DFT results

## Al2SeSBrCl [Pm], 1 + 1 superlattice
PET-OMAD-S+D3(BJ) (machine-learned potential) results
atomic volume: 23.9 Å³/atom